Simulation summary

r²SCAN with spin–orbit coupling gives ScTiCoRh (P4mm) an anisotropy constant K of -0.0046 MJ/m³ and a MCA energy of -0.0017 meV per magnetic atom. r²SCAN with spin–orbit coupling gives monoclinic Y2Mn2Ge2C (C2/m) an anisotropy constant K of 0.085 MJ/m³ and a MCA energy of 0.032 meV per magnetic atom. r²SCAN with spin–orbit coupling predicts that orthorhombic ZrMnSi (Pnma) has an anisotropy constant K of 0.045 MJ/m³ and a MCA energy of 0.014 meV per magnetic atom. r²SCAN with spin–orbit coupling gives FeNi14Ge (Amm2) an anisotropy constant K of 0.19 MJ/m³, a MCA energy of 0.013 meV per magnetic atom, a μ₀H_a of 0.57 T, a hardness parameter κ of 0.58 and a theoretical maximum energy product of 139 kJ/m³. r²SCAN with spin–orbit coupling predicts that hexagonal Ti5CoSb3 (P6_3/mcm) has an anisotropy constant K of 0.0032 MJ/m³ and a MCA energy of 0.0031 meV per magnetic atom. r²SCAN with spin–orbit coupling gives tetragonal MnNi2 (I4_1/amd) an anisotropy constant K of -0.086 MJ/m³ and a MCA energy of -0.0062 meV per magnetic atom. r²SCAN with spin–orbit coupling gives orthorhombic Fe3Rh5 (Cmmm) an anisotropy constant K of 0.18 MJ/m³, a MCA energy of 0.041 meV per magnetic atom, a μ₀H_a of 0.32 T, a hardness parameter κ of 0.34 and a theoretical maximum energy product of 285 kJ/m³. r²SCAN with spin–orbit coupling predicts that orthorhombic WNi2Rh3 (Cmmm) has an anisotropy constant K of 0.29 MJ/m³, a MCA energy of 0.070 meV per magnetic atom, a μ₀H_a of 2.8 T, a hardness parameter κ of 2.31 and a theoretical maximum energy product of 13 kJ/m³.